## gas-phase reaction ZrCl3(NHiPr) → ZrCl3(NH2) + propene
ωB97M(2)//PBE0-D3(BJ) results
remark: not checked against measurements
ΔH_298K for the reaction: 83.0 kJ mol⁻¹